Computed values

Crystal, System, Theory, Shortest bond length Cu-Cu [Å], Longest bond length Cu-Cu [Å], Bond length Cu-O (to the adsorbate) [Å]
bare Cu(111) slab, "surface Cu atom (bonded to 9 Cu, and to O of the adsorbate; level with the adsorbate-free surface's top heavy atom; one of 3 alike) beside intact adsorbed SO2, coverage 1.14 per nm²", r²SCAN+rVV10, 2.45, 2.74, 2.04